With MS-PBEl, we obtain for the (10-11) surface of TaNiSi (R-3m) (9.9 Å thick) a D(E) averaged from about 0.2 eV below to about 0.2 eV above EF of 0.686 states/eV per atom. Calculations on BaSr2Cu (R-3m) with MS1 yield a D(E) averaged from about 0.2 eV below to about 0.2 eV above EF of 1.081 states/eV per atom and a ⟨vF⟩ of 2.545 10⁵ m/s.